First-principles data

At the PBEsol ΔSCF on r2SCAN+rVV10 geometries level, a surface Mo atom (bonded to 10 Mo, and to O of the adsorbate; 0.1 Å above the adsorbate-free surface's top heavy atom) beside intact adsorbed SiMe3(OMe) on pristine Mo(110) (areal coverage of 0.89 per square nanometer) (remark: its lab check passed, but had no case like this) shows a core-level Mo 3d5/2 binding energy (from the Fermi level, calibrated to one measured line) of 227.85 eV and a core-level Mo 3d5/2 binding-energy shift (relative to the substrate's own line) of -0.04 eV.